Simulation summary

We ran r2SCAN+rVV10 on rescaled r2SCAN geometries on N trapped at a vacancy of Ni in Ni3Si in Pm-3m (remark: not checked against measurements) and found that its base-10 logarithm of the number of vacancies per host atom needed to bind half of the nitrogen atoms at 100 °C is -13.2, its base-10 logarithm of the number of vacancies per host atom needed to bind half of the nitrogen atoms at 400 °C is -7.8 and its base-10 logarithm of the number of vacancies per host atom needed to bind half of the nitrogen atoms at 800 °C is -5.3. We ran r2SCAN+rVV10 on rescaled r2SCAN geometries on N trapped at a vacancy of Ni in NiSi in Pnma, #62 (remark: not checked against measurements) and found that its base-10 logarithm of the number of vacancies per host atom needed to bind half of the nitrogen atoms at 100 °C is -27.1, its base-10 logarithm of the number of vacancies per host atom needed to bind half of the nitrogen atoms at 400 °C is -15.2 and its base-10 logarithm of the number of vacancies per host atom needed to bind half of the nitrogen atoms at 800 °C is -9.6. We ran RPBE on rescaled r2SCAN geometries on N trapped at a vacancy of Ir in AlIr in Pm-3m, #221 (remark: not checked against measurements; the real crystal is probably full of vacancies, unlike this ideal one) and found that its base-10 logarithm of the number of vacancies per host atom needed to bind half of the nitrogen atoms at 100 °C is -29.5, its base-10 logarithm of the number of vacancies per host atom needed to bind half of the nitrogen atoms at 400 °C is -16.3 and its base-10 logarithm of the number of vacancies per host atom needed to bind half of the nitrogen atoms at 800 °C is -10.2. When N trapped at a vacancy in Pt in Fm-3m, #225 is calculated with RPBE on rescaled r2SCAN geometries (remark: not checked against measurements; run without spin, though r2SCAN would give the crystal moments; a site further from the vacancy may bind it more), the base-10 logarithm of the number of vacancies per host atom needed to bind half of the nitrogen atoms at 100 °C is -2.1, the base-10 logarithm of the number of vacancies per host atom needed to bind half of the nitrogen atoms at 400 °C is -1.7 and the base-10 logarithm of the number of vacancies per host atom needed to bind half of the nitrogen atoms at 800 °C is -1.5.